We ran optB88-vdW on rev-vdW-DF2 geometries on an ordered monolayer of the phosphonic acid C18H39O3P (R-PO(OH)2 → RPO3H* + H*, R = octadecyl, H* on a surface anion) on Al₂O₃(1-102) (α phase, clean surface) (coverage 2.74 molecules nm⁻², 2 per surface cell) (remark: this kind of calculation missed its lab check; such changes were mostly too negative; protons moved, so the layer isn't quite the equation's product) and found that its change in work function on coating (the step in the vacuum level, with no band bending) is -0.31 eV.
We ran BEEF-vdW on rev-vdW-DF2 geometries on an ordered monolayer of the phosphonic acid C6H6F9O3P (R-PO(OH)2 → RPO3H* + ½ H2, R = 1H,1H,2H,2H-perfluorohexyl) on pristine Ir(111) (coverage 3.14 molecules nm⁻², 2 per surface cell) (remark: this kind of calculation missed its lab check; such changes were mostly too negative) and found that its change in work function on coating is -0.18 eV.
We ran BEEF-vdW on rev-vdW-DF2 geometries on an ordered monolayer of the carboxylic acid C11H5F17O2 (R-COOH → RCOO* + ½ H2, R = 1H,1H,2H,2H-perfluorodecyl) on pristine Re(0001) (coverage 3.05 molecules nm⁻², 1 per surface cell) (remark: this kind of calculation missed its lab check; such changes were mostly too negative) and found that its change in work function on coating is 0.30 eV.
When an ordered monolayer of the thiol C11H24S (R-SH → RS* + H*, R = undecyl, H* on a surface anion) on bare AlN(10-10) (3.24 molecules per nm², 1 per cell) is calculated with r2SCAN+rVV10 on rev-vdW-DF2 geometries (remark: this kind of calculation missed its lab check; such changes were mostly too negative), the change in work function on coating (the step in the vacuum level, with no band bending) is -0.83 eV.
When an ordered monolayer of the alkene C13H24 (Si-H* + R-CH=CH2 → Si-CH2CH2R*, R = undec-10-enyl) on H-terminated Si(111) (one H per surface Si atom) (coverage 5.21 molecules nm⁻², 2 per surface cell) is calculated with r2SCAN+rVV10 on rev-vdW-DF2 geometries (remark: this kind of calculation missed its lab check; such changes were mostly too negative), the change in work function on coating (the step in the vacuum level, with no band bending) is -0.55 eV.
We ran r2SCAN+rVV10 on rev-vdW-DF2 geometries on an ordered monolayer of the thiol C6H6S (R-SH → RS* + H*, R = phenyl, H* on a surface anion) on bare monoclinic ZrO2(001) (3.73 molecules per nm², 1 per cell) (remark: this kind of calculation missed its lab check; such changes were mostly too negative; the surface may rebuild to a lower form) and found that its change in work function on coating (the step in the vacuum level, with no band bending) is -1.03 eV.
We ran optB88-vdW on rev-vdW-DF2 geometries on an ordered monolayer of the thiol C8H18S (R-SH → RS* + ½ H2, R = octyl) on pristine Al(111) (coverage 4.84 molecules nm⁻², 1 per surface cell) (remark: this kind of calculation missed its lab check; such changes were mostly too negative; noisy by about 0.05 eV; a thicker slab binds a little more weakly) and found that its change in work function on coating is -0.80 eV.
When an ordered monolayer of the phosphonic acid C11H25O3P (R-PO(OH)2 → RPO3H* + ½ H2, R = undecyl) on bare Rh(111) (4.02 molecules per nm², 1 per cell) is calculated with BEEF-vdW on rev-vdW-DF2 geometries (remark: this kind of calculation missed its lab check; such changes were mostly too negative), the change in work function on coating is -1.13 eV.
When an ordered monolayer of the phosphonic acid C8H19O3P (R-PO(OH)2 → RPO3H* + H*, R = octyl, H* on a surface anion) on unfunctionalized GaN(10-10) (coverage 3.04 molecules nm⁻², 1 per surface cell) is calculated with BEEF-vdW on rev-vdW-DF2 geometries (remark: this kind of calculation missed its lab check; such changes were mostly too negative; protons moved, so the layer isn't quite the equation's product), the change in work function on coating (the step in the vacuum level, with no band bending) is 0.66 eV.
When an ordered monolayer of the thiol C12H26S (R-SH → RS* + ½ H2, R = dodecyl) on pristine Ru(10-10) (coverage 4.36 molecules nm⁻², 1 per surface cell) is calculated with r2SCAN+rVV10 on rev-vdW-DF2 geometries (remark: this kind of calculation missed its lab check; such changes were mostly too negative), the change in work function on coating is -1.01 eV.
We ran r2SCAN+rVV10 on rev-vdW-DF2 geometries on an ordered monolayer of the alcohol C8H18O (R-OH → RO* + ½ H2, R = octyl) on pristine Au(111) (coverage 3.92 molecules nm⁻², 2 per surface cell) (remark: this kind of calculation missed its lab check; such changes were mostly too negative; without the herringbone reconstruction) and found that its change in work function on coating is -0.64 eV.
When an ordered monolayer of the amine C6H7N (R-NH2 → RNH2*, R = phenyl) on pristine Pd(111) (coverage 5.09 molecules nm⁻², 2 per surface cell) is calculated with r2SCAN+rVV10 on rev-vdW-DF2 geometries (remark: this kind of calculation missed its lab check; r2SCAN+rVV10's magnetism here may be an artefact; such changes were mostly too negative; not every molecule is bonded to the surface; without spin, though the layer may be magnetic), the change in work function on coating is -1.80 eV.